Calculated properties

We ran r2SCAN molecular dynamics on the recoil ejection of HfF from the surface of rearranged form of bare monoclinic HfO2(001), then modified (O replaced by 2 F: 11.4 per nm²) (kick along the outward normal to the group HfF as a whole with ligands that it shared with its neighbours, which has 3 Hf-O, 3 Hf-F and 1 F-Hf bonds to the surface and whose Hf lies 1.41 Å below the highest atom, 1.06 nm² cell at 0 K, one trajectory after a recoil of 22.13 eV, the departing fragment being the kicked atoms with any ligands that hung on them, less any that have broken away) (remark: may be off, as the trajectory didn't conserve energy well) and found that its fragment rise at 313.66 fs is 6.51 Å and its fragment rise at 351 fs is 7.01 Å.